First-principles data

Formula	Case	Method	Remark	Segregation energy from its most stable form, off the lattice sites beside an empty Si site, in bulk TiSi2 (negative if bound) (most stable site) [eV]
C_Si at the coincidence-site interface between C54 TiSi2(001) and TiN(111) terminated by N	one solute atom per 1.38 nm², matched at 7:19 surface cells, rotated by 4.2°, TiN strained by -3.1% and -3.6%, with a the shortest axis and c the longest	PBEsol	not checked against measurements; an idealized interface, with no sites tried inside the TiN; the solute relaxes over 1 Å off that site	-2.58